Calculated properties

pyrophosphoryl fluoride (011) [Pcca] by r2SCAN+rVV10 → surface energy σ 0.2 J/m^2